[r²SCAN+rVV10 with independent particles and HSE06's gap] K2NiF4-type Ba2ZrS4: electronic permittivity by independent particles = 6.37, spread of the onset of absorption between polarisations = 0.92 eV, limiting solar efficiency of a film 500 nm thick = 19.0 %, absorption coefficient at 589 nm = 0.93 per μm